First-principles data

sulfur-substituted monoclinic Hf0.5Zr0.5O2, space group P21/c, with S on 6.25% of anion sites, stress-free, one quasi-random Hf16Zr16O60S4 cell; HSE06 on r2SCAN+rVV10 geometries (remark: not checked against measurements); energy of the highest filled state with respect to the polar Pca2_1 phase's, with the anions as the alignment reference 0.38 eV; ΔEC relative to the polar Pca21 phase (aligned at the anions) 0.02 eV
monoclinic HfO2, carbon-tin pair (C_{O}–Sn_{Hf}), on the O site with 4 Hf neighbours at a mean 2.20 Å, net spin 2 μB at charge 0 and 1 μB at charge -1, in a metastable form at charge 0; HSE06 (remark: one charge is never the lowest (negative U)); ΔQ (0/-1) 2.60 amu^½ Å; maximum displacement of any atom between the q = 0 and q = -1 geometries 0.11 Å
Al(C2H5)(acac)* decomposition to Al(C2H5)* and acac* over Al/Ru-terminated RuAl(110), acac: acetylacetonate; rev-vdW-DF2 (remark: this method missed its lab check; DFT didn't follow the whole path); Ea from the adsorbed reactant 0.87 eV
reaction SiF3(SiH2PH2) + H2O → SiF3(OH) + SiH3(PH2) in aqueous solution, undissociated molecules at 1 mol/L in pure water, no explicit solvent; r2SCAN-D4/SMD//B3LYP-D4 (remark: checked against only a few measurements); reaction Gibbs energy ΔrG at 25 °C -116.1 kJ mol⁻¹
GaN (wurtzite), Be content 8.33% and Hf content 8.33% of cation sites, stress-free, one quasi-random Ga40Be4Hf4N48 cell; r2SCAN+rVV10 (remark: not checked against measurements); piezoelectric coupling coefficient kt^2 2.6 %
the reactant complex of the gas-phase oxidative addition PtCl2(CO) + HF → PtHCl2F(CO), singlet; ωB97M-V//ωB97X-D3(BJ) (remark: not checked against measurements); 298 K enthalpy referenced to the isolated reactants -77.6 kJ mol⁻¹
Ir(CH2CHCH2)(CO)3(a) → Ir(CH2CHCH2)(CO)2(a) + CO(a) on Ir(211) precovered with 7.7 × 10¹⁴ NH/cm², 1.82 nm² cell; harmonic transition-state theory on optB88-vdW//rev-vdW-DF2 (remark: the same calculation in rev-vdW-DF2 missed its lab check on clean surfaces' barriers; an adsorbed state may be short-lived; it may split as it lands; may be too fast, as any rise to the separated fragments isn't counted); log10 k_fwd (s⁻¹) at 200 °C 12.6; log10 k_fwd (s⁻¹) at 300 °C 12.6; log10 k_fwd (s⁻¹) at 400 °C 12.6
amorphous SiO2 with 1.4 free OH per nm², reaction Si(HCOO)* + HCOOH(g) → Si(HCOO)2* + H* (on O) at a top Si atom (originally bonded to 4 O), 1.45 nm² cell; rev-vdW-DF2//r2SCAN+rVV10 (remark: not checked against measurements; a state may be metastable; another Si also takes a fifth neighbour, which the equation doesn't show; one patch of a glass that a learned potential made; the site is in a strained three-membered ring; the surface is metastable, as it has a lower form); ligand-uptake reaction energy -0.50 eV
aqueous Si-O scission with H2F3⁻ as the etching species (Si(OSiH3)F2-OSiH3 cluster for SiO2), 3 further explicit waters, etchant at 1 mol/L, associative path; ωB97M-V/C-PCM//B3LYP-D4 (remark: this method missed its lab check); Gibbs free energy change for forming the third intermediate (adduct) from the isolated reactants at 25 °C 5.2 kJ mol⁻¹
amorphous In-Ga oxide (In:Ga = 1:5), O atom (bonded to 3 Ga; 2.50 Å from the defect) at interstitial H (charge -1; as H on metal; nearest metals Ga at 1.6 Å, Ga at 2.3 Å, Ga at 2.4 Å, Ga at 2.8 Å and Ga at 3.0 Å); r2SCAN (remark: not checked against measurements; a learned potential made the glass; usually not the lowest form at this charge; without the cell's charged background, about 0.2 eV higher per unit of positive charge; with the core hole its sign may differ); initial-state O 1s core-level binding energy shift relative to the O average in the defect-free film -0.75 eV; initial-state ΔBE(O 1s) vs. the same atom without the defect -0.02 eV
borophosphosilicate glass with three B and two P to 14 Si (modelled as Si28B6P4O75), reaction P-O + H2S → P-SH + H-O of one molecule with one P-O bond, at one 1.57 Å bond picked as typical, with the attacked P bonded to 4 O, and the leaving O to 1 P and 1 Si at an angle of 123° to the bond, with the molecule beside it, before it reacts; r2SCAN+rVV10 (remark: the glass is a bond-switching model); attacked-P Bader charge 3.77 e; q_Bader(leaving O) -1.60 e; partial charge (Bader) on the molecule's S 0.07 e; q_Bader(transferred H) -0.05 e
Zr_Ir at the Σ5 (310)[001] STGB of CsCl-type IrAl, most stable site, one solute atom per 0.85 nm²; r2SCAN; minimum Zr-Al distance from the solute 2.79 Å; minimum Zr-Ir distance from the solute 2.81 Å; QTAIM charge of the Zr solute 1.43 e; Hirshfeld magnetic moment of the Zr solute 0.00 Bohr magnetons; site volume of the Zr solute from Voronoi tessellation 17.3 Å3